Simulation summary

1. AgBi2CuO2Se2 (space group P-4m2): r²SCAN heat of formation -0.7 eV atom⁻¹
2. Mn2CrO6 (space group P-31m): r²SCAN+U heat of formation -1.9 eV atom⁻¹